First-principles data

Q: What does r²SCAN give for cubic Co2ZnSn in Fm-3m?
A: The volume per atom is 13.2 Å³/atom.